At the r²SCAN+D3(BJ) level, a P-on-S substitution (PS) in PtTiSTe3 in P3m1 (1/4 substitution) shows a mean density of states in a window of roughly ±0.4 eV centred on E_F of 0.368 states/eV per atom, a total magnetization of the cell of 0.000 Bohr magnetons and a maximum spin magnetic moment on a single atom of 0.000 Bohr magnetons.
At the r²SCAN+rVV10 level, a neutral Sc vacancy defect (VSc) in GaAgSc2 in Fm-3m (supercell of 32 atoms) shows a mean density of states in a window of roughly ±0.4 eV centred on E_F of 0.667 states/eV per atom.